First-principles data

According to HSE06 (partly with r²SCAN force constants) + T-matrix and Boltzmann transport, a Cr interstitial defect in 3C-silicon carbide (charge state +1, 5 unpaired electrons, free-carrier scattering neglected, defect concentration 1 × 10²⁰ cm⁻³) (remark: the same calculation in r2SCAN missed its lab check on dopants that give free carriers; the defect's scattering is probably a little low; leaves out scattering by the defect's spin or reorientation; may not be converged in the phonon mesh) has a decrease in the lattice contribution to the thermal conductivity at 300 K of 58 % and a defect contribution to the thermal resistivity at 300 K of 2.6 m K/kW.